Computed values

Crystal, Symmetry, System, Functional, Remark, Result
W4Se5Te3, P3m1, "Sb substituting for Se (site 3 of 5), 1 in 15", DFT-HSE06, doubtful, net spin moment of the cell 0.499 μB; largest spin moment on one atom 0.133 μB
InGaO3, "R-3, No. 148", "substitutional N impurity at the O site (NO), 1 in 24", DFT-PBE, -, net spin moment of the cell 1 μB; largest spin moment on one atom 0.560 μB
GeBiSbSe4, -, "neutral Se-on-Sb antisite defect (SeSb) in a sheet, 28-atom cell", rev-vdW-DF2, doubtful, net spin moment of the cell 0.313 μB; largest spin moment on one atom 0.036 μB
MoPO5, "P4/n, No. 85", "substitutional Sn impurity at the P site (SnP), 1 in 4", revPBE, -, net spin moment of the cell 3 μB; largest spin moment on one atom 0.583 μB
Al5P2As3, R3m, "Zn substituting for Al (site 2 of 5), 1 in 20", DFT-r2SCAN, "doubtful: the moment doesn't fit the electron count, so bands are partly filled on this k-mesh", net spin moment of the cell 0.549 μB; largest spin moment on one atom 0.064 μB
PbSbO2Br, "I4mm, No. 107", "neutral Sb vacancy (VSb), 25-atom cell", DFT-PBE, doubtful, net spin moment of the cell 0.188 μB; largest spin moment on one atom 0.011 μB
SnSSe, "P-3m1, No. 164", "substitutional Ta impurity at the Sn site (TaSn), 12.5% Ta", r2SCAN+rVV10, "doubtful: the moment doesn't fit the electron count, so bands are partly filled on this k-mesh", net spin moment of the cell 0.561 μB; largest spin moment on one atom 0.182 μB
HgMnO3, Pm-3m, "Ag substituting for Hg, 12.5% Ag", DFT-r2SCAN, -, net spin moment of the cell 24.76 μB; largest spin moment on one atom 2.387 μB
Hf3Zr3N4O6, "Cm, No. 8", "substitutional C impurity at the N site (CN) (site 4 of 4), 1 in 8", r2SCAN+D3(BJ)-ATM, -, net spin moment of the cell 1 μB; largest spin moment on one atom 0.436 μB
ordered In0.5Ga0.5N, "P3m1, No. 156", "substitutional Si impurity at the N site (SiN) (site 3 of 6), 1 in 18", DFT-PBEsol, -, net spin moment of the cell 1.005 μB; largest spin moment on one atom 0.161 μB
AlSb, F-43m, "neutral Al-on-Sb antisite, 32-atom cell", DFT-HSE06, doubtful, net spin moment of the cell 2 μB
CdBe3SSe3, "R3m, No. 160", "substitutional Sb impurity at the S site (SbS), 1 in 4", DFT-r2SCAN, doubtful, net spin moment of the cell 1 μB
Hf2Si3C5, P3m1, "P substituting for C (site 5 of 5), 1 in 15", HSEsol, doubtful, net spin moment of the cell 0.111 μB; largest spin moment on one atom 0.026 μB
Hf3ZrS6Se2, "Cm, No. 8", "substitutional Br impurity at the S site (BrS) (site 5 of 6), 1 in 12", DFT-PBE, doubtful, net spin moment of the cell 0.000 μB; largest spin moment on one atom 0.000 μB
Sr2FeCoO6, "Fm-3m, No. 225", "neutral Fe-on-Co antisite defect (FeCo), 40-atom cell", DFT (LDA), doubtful, net spin moment of the cell 23.41 μB
RbMnSb, "P4/nmm, No. 129", "neutral Rb vacancy (VRb), under -1.5% of biaxial strain in the (001) plane (on the ordered crystal's own axes), 24-atom cell", DFT-PBEsol, doubtful, net spin moment of the cell 0.002 μB; largest spin moment on one atom 3.708 μB